Calculated properties

When Hf2Te3(100) in P2_1/m, No. 11 (film thickness 13.9 Å) is calculated with HSE06 (remark: doubtful), the conduction band minimum below the vacuum level is 4.19 eV.

We ran HSE06 on Pb2TaRuO6(11-20) in R-3, No. 148 (film thickness 5.6 Å) and found that its conduction band minimum below the vacuum level is 3.08 eV.

We ran r2SCAN on the (010) surface of FeSeS in P21/c (5.5 Å film) and found that its conduction band minimum below the vacuum level is 4.89 eV.

We ran LAK on RbNaSe(100) in P4/nmm, No. 129 (film thickness 12.0 Å) and found that its conduction band minimum below the vacuum level is 1.86 eV.

We ran HSE06 on the (001) surface of WSTe in F-43m (5.1 Å film) (remark: doubtful) and found that its conduction band minimum below the vacuum level is 4.51 eV.

When CsNa2Bi(10-10) in P-3m1, No. 164 (film thickness 9.7 Å) is calculated with HSE06, the conduction band minimum below the vacuum level is 1.80 eV.

When Ca2AsH(001) in P4/nmm, No. 129 (film thickness 8.1 Å) is calculated with r2SCAN, the conduction band minimum below the vacuum level is 1.29 eV.

We ran LDA on a free-standing 2D crystal of Cu2CrSe4 in I-42m, No. 121 (2 ML) and found that its conduction band minimum below the vacuum level is 4.83 eV.

When GeO2(110) in C2/m, No. 12 (film thickness 11.3 Å) is calculated with HSE06, the conduction band minimum below the vacuum level is 4.77 eV.

When the (010) surface of MgZnSe2 in Pna21 (8.2 Å film) is calculated with PBEsol, the conduction band minimum below the vacuum level is 3.62 eV.

When Li3CuCl4(11-20) in R3m, No. 160 (film thickness 7.6 Å) is calculated with r2SCAN+D3(BJ), the conduction band minimum below the vacuum level is 2.14 eV.

In the lab, KNa2Sb (cubic, Fm-3m) shows an electron affinity of 1 eV (p-type). When KNa2Sb(110) in Fm-3m, No. 225 (film thickness 10.9 Å) is calculated with HISS, the conduction band minimum below the vacuum level is 2.27 eV.

When the (111) surface of Cs2CeI6 in Fm-3m (6.8 Å film) is calculated with HSEsol, the conduction band minimum below the vacuum level is 4.53 eV.

We ran SCAN+rVV10 on the (100) surface of SrGeV2O8 in C2/m (8.4 Å film) and found that its conduction band minimum below the vacuum level is 5.32 eV.

When Pb2SeTe(100) in Pmn2_1, No. 31 (film thickness 6.8 Å) is calculated with HSE06, the conduction band minimum below the vacuum level is 3.90 eV.

When a slab model of the (100) surface of Zn2Ge3O8 (~10 Å thick, indexed on the ordered crystal's axes) is calculated with HSE06, the conduction band minimum below the vacuum level is 3.23 eV.

When VNbO4(001) in C2/m, No. 12 (film thickness 12.5 Å) is calculated with HISS (remark: doubtful: this k-mesh is coarse for a metal), the conduction band minimum below the vacuum level is 2.85 eV.

When Cu2ZnSiSSe3(010) in Cm, No. 8 (film thickness 11.5 Å) is calculated with HSEsol, the conduction band minimum below the vacuum level is 3.94 eV.

We ran HISS on GaAlAsSb(010) in Pmm2, No. 25 (film thickness 18.8 Å) and found that its conduction band minimum below the vacuum level is 3.97 eV.

When AgTlI2(100) in I4/mcm, No. 140 (film thickness 4.1 Å) is calculated with PBEsol, the conduction band minimum below the vacuum level is 3.56 eV.

We ran PBEsol on Al5As3Sb2(11-20) in R3m, No. 160 (film thickness 4.1 Å) and found that its conduction band minimum below the vacuum level is 3.79 eV.

When a free-standing 2D crystal of PdSnSe4 in P2/m, No. 10 (1 layer thick) is calculated with rVV10, the conduction band minimum below the vacuum level is 5.27 eV.

We ran BEEF-vdW on the (010) surface of In3Ga2As3Sb2 in Imm2 (8.7 Å film) and found that its conduction band minimum below the vacuum level is 4.34 eV.

We ran r2SCAN on CsCu5Se3(100) in Pmma, No. 51 (film thickness 9.9 Å) and found that its conduction band minimum below the vacuum level is 3.78 eV.